| formula | space group | functional | net magnetic moment μ [μB per atom] |
|---|---|---|---|
| Ge2Si | Cmc21, orthorhombic | HSE06 | 0.00 |
| Sr2Mg2CrH8 | R-3m | r2SCAN+rVV10 | 0.00 |
| RbPbAt3 | R3c, rhombohedral | r2SCAN+rVV10 | 0.00 |
| Sr4Bi2Te | I-42d | r2SCAN+rVV10 | 0.00 |